According to DFT-r2SCAN, monoclinic La(SH)S [P2_1/m] (remark: elastically unstable) has a theoretical density of 3.78 g/cm^3. At the DFT-r2SCAN level, monoclinic SrAg2Sn2 [C2/m] shows a theoretical density of 7.00 g/cm^3. At the DFT-r2SCAN level, Ba2HfNbN4 [P4mm] (remark: elastically unstable) shows a theoretical density of 7.15 g/cm^3. According to DFT-r2SCAN, tetragonal Zr6Fe16Si7 [I4/mmm] has a theoretical density of 6.88 g/cm^3. At the r2SCAN+U level, tetragonal CuNiRhF6 [P4_2nm] shows a theoretical density of 5.30 g/cm^3. At the DFT-r2SCAN level, hexagonal Zn15In [P-6m2] shows a theoretical density of 7.32 g/cm^3. At the DFT-r2SCAN level, tetragonal U2Rh2Sn [P4/mbm] shows a theoretical density of 12.6 g/cm^3. At the DFT-r2SCAN level, β-boracite (Mg3B7O13Cl) shows a theoretical density of 2.98 g/cm^3. Measurements on Mg3B7O13Cl (boracite, orthorhombic, Pca21) find a density of 2.9 g/cm³.